DFT results

Ga<sub>4</sub>Al<sub>2</sub>P<sub>5</sub>Sb (#8), under biaxial strain of +0.8% in the (010) plane; GFN1-xTB (tight binding); energy relative to the unstrained cell: 1.257 meV/atom; mean in-plane stress, positive in tension: 1.078 GPa
ordered Si<sub>1.5</sub>Sn<sub>0.25</sub>Ge<sub>0.25</sub>C (#1); PET-OMat-S (machine-learned potential); shear modulus (Hill average): 82.69 GPa; Young's modulus (Hill average): 205.5 GPa; Poisson's ratio (Hill average): 0.243; longitudinal speed of sound in a polycrystal: 7.732 km/s; transverse speed of sound in a polycrystal: 4.508 km/s; elastic Debye temperature: 619.6 K